DFT results

Within DFT-LDA, In2Ge2ScGaTe6 (C2) (remark: doubtful: the cell and its end members may not have kept one structure) is found to have a ΔE$_{mix}$ vs. Imm2 InGeGaTe$_{3}$ and Imm2 InGeScTe$_{3}$ of -5.036 meV per atom.
Within N12, MgZnTl2F6 (Fm-3m) is found to have a hole effective mass (harmonic mean over directions) of 1.816 mₑ.
Within OFR2, Cu4AgIn (Cmmm) is found to have a mean atomic volume of 13.7 Å3/atom.
Al2Si2O7 (C2/m) was studied in SevenNet-0 (machine-learned potential), where its lowest zone-center optical phonon frequency (negative if imaginary) equals 55.47 cm⁻¹.
Within GGA-PBEsol, KO (P42/mnm) is found to have a median optical transition energy E$_{med}$ of 8.965 eV.
Within r2SCAN meta-GGA, anti-Ruddlesden-Popper Sr4Sb2O (I4/mmm) is found to have a lowest zone-center optical phonon frequency (negative if imaginary) of -29.06 cm⁻¹.
BeZn$_{3}$Se$_{4}$ (beryllium zinc selenide) (Pm, no. 6) was studied in evGW@r²SCAN, where its computed smallest direct gap equals 3.568 eV.
YRu2Ge2 (I4/mmm) (on the lattice of CaRu2Ge2) was studied in HSE06 hybrid DFT, where its lowest zone-center optical phonon frequency (negative if imaginary) equals 105.0 cm⁻¹.
Within SG4, Mo$_{6}$Sn$_{2}$O (molybdenum tin oxide) (Fm$\bar{3}$m, no. 225) is found to have a mean atomic volume of 15.2 Å3/atom.
Within HSE06+D3(BJ), InAlTe$_{3}$ (indium aluminum telluride) (C2/m, no. 12) is found to have a formation energy of -0.34 eV per atom.
Within r2SCAN meta-GGA, ErMnCo4 (F-43m) is found to have a mean atomic volume of 13.7 Å3/atom.
Within GGA-PBEsol, Si$_{5}$C (P3m1, no. 156) (4 GPa) is found to have a density of states within about 0.2 eV of the Fermi energy of 0.159 states/eV per atom.
Ni$_{2}$Ga$_{2}$Al intermetallic (P$\bar{3}$m1, no. 164) was studied in PBEsol+DMFT, where its largest long-lived d-shell local moment in the paramagnetic state equals 0.000 Bohr magnetons, its maximum equal-time d-shell moment equals 0.953 Bohr magnetons and its mass enhancement factor equals 1.123.
Within HSE06 hybrid DFT, YAu$_{2}$Ga$_{3}$ intermetallic (P6/mmm, no. 191) (in the YRh$_{2}$Ga$_{3}$ lattice) is found to have a density of states within about 0.2 eV of the Fermi energy of 0.231 states/eV per atom.
MgZn$_{2}$O$_{3}$ (magnesium zinc oxide) (I4/mmm, no. 139) (under biaxial strain of +1.6% in the (001) plane, other dimensions fixed) was studied in r2SCAN meta-GGA, where its average nearest-neighbor distance equals 2.120 Å, its shortest Zn–X distance (X in the first shell) equals 2.131 Å and its longest Zn bond length in the first coordination shell equals 2.161 Å.
Within GGA-PBEsol, Ni$_{6}$Ge$_{2}$Si (P$\bar{6}$, no. 174) is found to have a volumetric mass density of 8.606 g cm⁻³, an average nearest-neighbor distance of 2.341 Å, a lattice parameter a of 6.475 Å, a unit-cell parameter c of 2.793 Å and an avg. 1NN shell distance (Ni site) of 2.481 Å.